First-principles data

TaC in #225, substitutional Ge on the C site by PBEsol on r2SCAN geometries (remark: not checked against measurements) -> defect formation energy of dissolved Ge, carbon chemical potential from diamond, Ge from its bulk 4.29 eV
interstitial In impurity in hydrogenated silicon nitride dielectric (amorphous SiN:H, [H] = 20 at.%), charge +1, Fermi level at mid-gap, mean over cells' lowest sites by PBEsol on r2SCAN geometries (remark: not checked against measurements; the glass is a bond-switching model; the guest binds to a flaw of the glass in some cells) -> incorporation energy with respect to bulk In 1.27 eV, solution energy relative to a free In atom -1.46 eV
Mo interstitial in a-ZrB2, relaxed from the largest voids, mean over sites by r²SCAN (remark: not checked against measurements; a learned potential made the glass) -> incorporation energy with respect to bulk Mo 0.31 eV
MoSi2 in I4/mmm, Ta on Mo's site by PBEsol on r2SCAN geometries (remark: not checked against measurements; may not be converged with the cell's size) -> E_sol(Ta), μ_Ta = E_bulk(Ta), μ_Mo = E_bulk(Mo) 0.38 eV
a-Si4O5N2, one Ar atom, at one cell's lowest site, centred 3.21 Å from the nearest atom of the undisturbed glass, closest contact Ar to O 3.22 Å by r2SCAN on r2SCAN+rVV10 geometries (remark: not checked against measurements; a learned potential made the glass) -> incorporation energy relative to the isolated gas species (negative if bound) -0.05 eV
Co in P63/mmc, H trapped at a vacancy, ferromagnetic, H next to 5 Co, including the vacancy's formation, H taken from H2 gas by r2SCAN on rescaled RPBE geometries (remark: not checked against measurements; this functional tends to overestimate metals' moments) -> heat of solution without zero-point correction 1.76 eV, solution energy including RPBE zero-point energy 1.77 eV
Al interstitial in a-Ni50Ta50, relaxed from the largest voids, mean over sites by RPBE on r2SCAN geometries (remark: not checked against measurements; a learned potential made the glass) -> incorporation energy with respect to bulk Al -0.02 eV, transition-state solution energy for the easiest hop, relative to bulk aluminum 1.04 eV
one La interstitial in FSG (SiOF) with 7% F, charge 0, mean over cells' lowest sites by PBEsol on r2SCAN geometries (remark: not checked against measurements; the glass is a bond-switching model) -> incorporation energy with respect to bulk La 0.67 eV, solution energy relative to a free La atom -4.08 eV
TaN in #187, substitutional Ru on the Ta site, rich limits set by the pure elements or spontaneous vacancies, ignoring other compounds by optB86b-vdW on r2SCAN geometries (remark: not checked against measurements) -> Ru impurity formation energy in the Ta-rich limit, referenced to bulk Ru 3.81 eV, Ru impurity formation energy in the N-rich limit, referenced to bulk Ru 1.14 eV
TiSi2 in #70, substitutional Rh on the Si site, rich limits set by the pure elements or spontaneous vacancies, ignoring other compounds by r²SCAN (remark: not checked against measurements) -> Rh impurity formation energy in the Ti-rich limit, referenced to bulk Rh 0.10 eV, Rh impurity formation energy in the Si-rich limit, referenced to bulk Rh 0.89 eV
Sb interstitial in a-Ta2N, relaxed from the largest voids, mean over sites by r²SCAN (remark: not checked against measurements; a learned potential made the glass; the glass settled further at some sites) -> incorporation energy with respect to bulk Sb 0.41 eV
Ta2N in #162, substitutional Au on the Ta site, rich limits set by the pure elements or spontaneous vacancies, ignoring other compounds by PBEsol on r2SCAN geometries (remark: not checked against measurements) -> Au impurity formation energy in the Ta-rich limit, referenced to bulk Au 3.41 eV, Au impurity formation energy in the N-rich limit, referenced to bulk Au 1.82 eV